Simulation summary

r²SCAN+U run on Ac2CaCoO6 (P2_1/c) finished: calculated direct band gap = 2.04 eV, bandgap calculated with spin–orbit coupling (SOC) = 2.00 eV
r²SCAN with spin–orbit coupling run on AlCa5NbO25Si5Ti3 (P-1) finished: valence-band spin splitting = 0.00 meV, valence-band spin-splitting constant = 0.00 eV Å, spin-orbit-induced spin splitting in the conduction band = 0.00 meV, spin-splitting parameter α of the conduction band = 0.00 eV Å
r²SCAN+U run on O8V3Zn (Cm) finished: electron effective mass me* along the b direction = 2.4 m₀, electron m* at 8° relative to the a axis = 5.3 m₀, electron effective mass at 8° from c* = 29 m₀
r²SCAN run on Ti4CoIr3 (I4/mmm) finished: Vzz at the Ti nucleus = -0.66 ×10²¹ V/m², ηQ(Ti) = 0.02, Ti quadrupolar coupling magnitude = 3.93 MHz, highest pure quadrupole resonance frequency of titanium = 0.843 MHz, Vzz at the Co nucleus = -1.54 ×10²¹ V/m², ηQ(Co) = 0.02
r²SCAN+rVV10 shifted to the HSE06 gap run on BeBi2K4 (R-3m) finished: calculated blueshift of the absorption onset from the bandgap = 0.71 eV, E_onset (direct absorption, α = 10/μm) = 2.43 eV, α_direct at λ = 589 nm = 4.5 per μm, ideal PCE at 0.5 μm absorber thickness (direct transitions only) = 17.0 %
r²SCAN shifted to the HSE06 gap run on BaP2S8Ti (P-3) finished: zero-frequency electronic refractive index = 2.91, optical dielectric constant = 8.46, index of refraction at 589 nm = 3.86, long-wavelength birefringence = 0.038, birefringence (λ = 589 nm) = 0.836, E_onset (direct absorption, α = 1/μm) = 1.69 eV
r²SCAN+U run on MnO6WZn (P4_2nm) finished: elastic tensor component C11 = 274 GPa, elastic tensor component C12 = 188 GPa, elastic tensor component C13 = 145 GPa, elastic tensor component C33 = 412 GPa, elastic tensor component C44 = 94.3 GPa, elastic tensor component C66 = 187 GPa
r²SCAN run on AmI2·2H2O (C2/c) finished: average electron effective mass = 0.28 m₀
r²SCAN+rVV10 run on PaRb3S6Sn2 (C2/m) finished: rate of change of the band gap with pressure = -38.0 meV/GPa, calculated hydrostatic deformation potential of the gap (dE_g/dlnV) = 1.58 eV, calculated V(∂Eg^dir/∂V) = 1.41 eV, inverse volume compressibility = 41.5 GPa
r²SCAN+rVV10 run on SbSc2Te (P4/mmm) finished: DOS at EF with SOC = 0.47 per eV per atom
r²SCAN run on Ag2Al2CaMg (P-3m1) finished: reflectance trough wavelength = 560 nm, reflectance at the dip = 52 %
r²SCAN+rVV10 run on Cl6KNa2Sc (R3) finished: nearest-neighbour bond length d(Sc–Cl) = 2.50 Å, nearest-neighbour bond length d(Na–Cl) = 2.69 Å, nearest-neighbour bond length d(K–Cl) = 2.98 Å
r²SCAN run on In2Pd9Zr (P4/mmm) finished: enthalpy of formation = -0.6 eV/atom
r²SCAN run on AlCu4Pt5 (P4/mmm) finished: bandgap calculated with spin–orbit coupling (SOC) = 0.00 eV
r²SCAN run on Sc4AgZn3 (P4/mmm) finished: CIE L* = 73, a* = 3, CIE 1976 b* coordinate = 1, C* = 3
r²SCAN+U run on NaCe2TaO6 (P21/c) finished: enthalpy of formation = -3.4 eV/atom